LDA run on tetragonal WSrO4(001) slab, 11.8 Å slab finished: calculated minimum direct band gap = 4.116 eV
LAK run on tungsten molybdenum chromium nitride (W2MoCrN4) (space group P3m1), neutral Cr on the Mo site, 32-atom supercell, referenced to the pure elements (remark: doubtful: it includes the strain energy of another functional's geometry) finished: E_f = -2.24 eV
LDA run on NbSiC2 (space group P6_3mc), substitutional Ta impurity at the Nb site, 1/8 substitution finished: unit-cell edge length a = 3.169 Å, lattice constant c = 11.02 Å, average distance from the impurity site to the 4 nearest atoms = 2.059 Å, atomic volume change ΔΩ/Ω_0 = 0.053 %
PBEsol run on ordered GaTe0.5Se0.5(11-20) slab (space group R-3m), 7.9 Å slab finished: γ_surf = 0.39 J/m²
PBEsol run on rutile ZnF2(001) slab (space group P4_2/mnm), 7.8 Å slab finished: γ_surf = 0.76 J/m²
r²SCAN run on GeSi4C (space group P3m1), neutral missing Ge atom, 24-atom supercell, referenced to the pure elements finished: E_f = 2.49 eV
PBEsol run on ScTlMo2O8 (space group P-3m1) finished: unit-cell edge length a = 5.809 Å, lattice constant c = 7.346 Å
revPBE run on SnGeSeTe (space group R3m), (11-20) surface, 6.3 Å film finished: ionization potential = 4.59 eV
GW (G0W0@PBEsol) run on ordered Zn0.5Cd0.5Ge0.5Si0.5O3 (space group R3) finished: calculated E_gap = 4.28 eV
r²SCAN run on LiHg3 (space group P63/mmc), (0001) surface, 7.2 Å film (remark: doubtful) finished: N(E) within ~0.2 eV of E_F = 0.472 states/eV per atom
PBE run on Ta2W intermetallic (space group Fmmm) finished: calculated E_gap = 0.00 eV
r²SCAN run on sodium hydride (NaH) (space group Fm-3m), substitutional Al impurity at the Na site, 1/16 substitution finished: unit-cell edge length a = 4.851 Å, average distance from the impurity site to the 6 nearest atoms = 2.506 Å, atomic volume change ΔΩ/Ω_0 = 4.073 %
PBEsol run on Sc2O3 (space group R-3c), (0001) surface, 4.7 Å film finished: average nearest-neighbour interatomic distance = 1.946 Å, height difference between the highest and lowest nuclei in the film = 3.401 Å, shortest nearest-neighbor distance = 1.909 Å
PBE run on calcium hafnium aluminum carbide (Ca3Hf3Al2C2) (space group P-4m2), substitutional W impurity at the Hf site (12-fold site), W doping level: 8.33% finished: N(E) within ~0.4 eV of E_F = 0.437 states/eV per atom
RPBE run on molybdenum niobium arsenide (MoNbAs2) (space group P-3m1), (10-10) face, 5.8 Å slab (remark: doubtful: it includes the strain energy of another functional's geometry) finished: γ_surf = 1.11 J/m²
LDA run on iron oxide (Fe2O3) (space group R-3c), (0001) face, 8.9 Å slab finished: workfunction = 4.13 eV; vs experimental value: work function 5.4 eV (α, single crystal, (0001) face, polished and annealed)
r²SCAN run on indium gallium aluminum nitride (In4GaAlN6) (space group Cm) finished: volume per atom = 13.8 Å³/atom
PBE run on θ-Al2Cu (space group I4/mcm), (100) surface, 12.0 Å film finished: workfunction = 4.33 eV
r²SCAN run on thallium bismuth sulfide (TlBiS2) (space group R-3m), neutral Bi on the Tl site, 28-atom supercell at +1.5% equibiaxial strain parallel to (0001), pure elements as reservoirs (remark: doubtful: it includes the strain energy of another functional's geometry) finished: E_f = 1.43 eV
PET-OMat-S+D3(BJ) (machine-learned potential) run on indium gallium sulfide (InGaS3) (space group R3c) finished: ΔE_f = -0.64 eV atom⁻¹
WC run on Ga2CO(11-20) slab (space group P3m1), 6.6 Å slab (remark: doubtful: it includes the strain energy of another functional's geometry) finished: γ_surf = 1.29 J/m²
PBEsol run on PtNiSi2 (space group Pmn21), (100) surface, 10.5 Å film finished: N(E) within ~0.2 eV of E_F = 0.347 states/eV per atom
SevenNet-0 (machine-learned potential) run on Mg4OF6 (space group P4_2/nmc) finished: volume per atom = 10.7 Å³/atom
r²SCAN run on SrAg2Ga intermetallic (space group R-3m), substitutional Ca impurity at the Sr site, Ca doping level: 12.5% finished: N(E) within ~0.4 eV of E_F = 0.442 states/eV per atom
PBE run on ordered Mg0.5Zn0.5Al2O4 (space group I-4m2), substitutional Pb impurity at the Al site, 1/8 substitution finished: calculated width of the largest electronic gap close to E_F = 1.694 eV, calculated highest occupied to lowest unoccupied eigenvalue gap = 0.000 eV
PBE run on rock-salt LaSe(001) slab (space group Fm-3m), 18.3 Å slab finished: average nearest-neighbour interatomic distance = 2.996 Å, height difference between the highest and lowest nuclei in the film = 15.62 Å, shortest nearest-neighbor distance = 2.905 Å
PBE+D3(BJ) run on ordered Sn0.25Si0.75C (space group P-43m), substitutional Bi impurity at the Sn site, 1/8 substitution (remark: doubtful: it includes the strain energy of another functional's geometry) finished: substitutional energy = 2.86 eV
PET-OMat-S (machine-learned potential) run on molybdenum ruthenium silicide (MoRu3Si4) (space group P-6m2) finished: Hill shear modulus = 98.06 GPa, VRH Young's modulus = 253.6 GPa, elastic stiffness coefficient c11 = 288.0 GPa, elastic stiffness coefficient c12 = 100.1 GPa, elastic stiffness coefficient c13 = 189.9 GPa, elastic stiffness coefficient c33 = 396.2 GPa
PBE run on Ta2W2Mo intermetallic (space group I4mm), (110) face, 9.1 Å slab finished: N(E) within ~0.2 eV of E_F = 0.750 states/eV per atom
rVV10 run on C (space group Fmmm), O at a substitutional site, 1/48 substitution finished: unit-cell edge length a = 2.473 Å, unit-cell parameter b = 4.276 Å, lattice constant c = 6.731 Å, average distance from the impurity site to the 3 nearest atoms = 1.491 Å, atomic volume change ΔΩ/Ω_0 = -0.184 %
PBE run on In3PAs2 (space group Imm2), (100) surface, 6.4 Å film finished: ionization potential = 4.92 eV
r2SCAN+D3(BJ) run on ordered W0.25Mo0.75SSe (space group P3m1), neutral missing S atom (site 2 of 4), 36-atom supercell, referenced to the pure elements finished: E_f = 3.47 eV